[rev-vdW-DF2] bare monoclinic HfO₂(1̄11) substrate, ordered monolayer of the carboxylic acid C5H10O2 (R-COOH → RCOO* + H*, R = butyl, H* on a surface anion), grafting density 2.29 molecules/nm², 1 per simulation cell (remark: this kind of calculation missed its lab check; such tilts were far too large): tail-group tilt (from surface normal) = 96 deg
[r2SCAN] amorphous ternary oxide containing indium and gallium in a mole ratio of 3 to 1, O atom (bonded to 4 In; 2.97 Å from the defect) at an O vacancy holding one H (charge +1; as H on metal; the missing O was bonded to 2 In and 2 Ga; nearest metals Ga at 2.0 Å, In at 2.1 Å, Ga at 2.3 Å, In at 2.7 Å and Ga at 3.3 Å) (remark: such values missed their lab check; a learned potential made the glass): ¹⁷O quadrupolar coupling constant C_Q = -1.39 MHz, quadrupole asymmetry parameter η = 0.89
[r²SCAN ΔSCF] amorphous In-Zn oxide (In:Zn = 1:2), O atom (neighbours Zn at 2.03 Å (which has 4 O), Zn at 2.06 Å (4 O), Zn at 2.11 Å (5 O), In at 2.38 Å (6 O)), defect-free, quenched sample 1 (remark: not checked against measurements; a learned potential made the glass): E_B(O 1s) − ⟨E_B(O 1s, defect-free film)⟩ = 0.07 eV
[r²SCAN-D4//ωB97X-D3(BJ)] gaseous acnac, name: the neutral radical of the 4-methylamino-3-penten-2-onato ligand (remark: not checked against measurements): vertical ionisation energy (VIE) = 8.68 eV, adiabatic ionization potential with rearrangement of the cation = 6.10 eV, electron affinity (vertical) = 1.81 eV, anion vertical electron detachment energy (VEDE) = 2.49 eV